DFT results

Compound  Space group  System  Functional  Remark  Result  observed
tetragonal ordered MgHf0.5Zr0.5O3  P4/mmm, No. 123  -  GGA-PBEsol  -  E_form -2.6 eV per atom  -
hexagonal RuFe7  P-6m2, No. 187  -  optB88-vdW  -  volume per atom 11 Å3/atom  -
hexagonal WS2  P63/mmc, No. 194  +4.5% biaxial (0001) strain at constant perpendicular cell length  SevenNet-l3i5+D3(BJ) (machine-learned potential)  -  E_strained − E_unstrained 59.30 meV/atom; average in-plane stress (tensile positive) 11.09 GPa  -
Ba4HfZr3O12  Im-3m  +2% biaxial strain in the (001) plane, other dimensions held  DFT-LDA  -  average in-plane stress (tensile positive) 7.860 GPa  -
tetragonal Al4CuRh  P4/mmm, No. 123  -  GGA-PBE  doubtful: it includes the strain energy of another functional's geometry  E_form -0.3 eV per atom  -
Fe  Fm-3m  -  r2SCAN+SOC  doubtful  average DOS within approximately ±0.2 eV of the Fermi level 1.588 states/eV per atom; mean Fermi velocity ⟨vF⟩ 3.764 10⁵ m/s  -
orthorhombic CrK2O4  Cmcm, No. 63  -  MACE-MPA-0 (machine-learned potential)  -  bulk modulus B0 25 GPa  CrK2O4 (Pnma): bulk modulus = 26 GPa
rhombohedral BiLiF6  R-3, No. 148  -  GGA-PBEsol  -  εs 6  -
monoclinic InCuCl4  P2/m, No. 10  under 4 GPa pressure  PBE+D3(BJ)  -  volume per atom 20 Å3/atom  -
tetragonal ordered Ga0.5Al0.5P  P-4m2, No. 115  -0.8% [100] uniaxial strain  SevenNet-0 (machine-learned potential)  -  volume per atom 21 Å3/atom  -
hexagonal NiPdCo2  P-6m2, No. 187  -  EAM (force field)  -  shear modulus (VRH average) 60.69 GPa; E_VRH 163.0 GPa; elastic stiffness constant C11 254.2 GPa; elastic stiffness constant C12 145.9 GPa; elastic stiffness constant C13 115.2 GPa; elastic stiffness constant C33 294.1 GPa  -
monoclinic ordered In0.5Ga1.5O3  Cm, No. 8  -2% isotropic strain within the (010) plane  DFT-LDA  -  me* 0.20 mₑ  -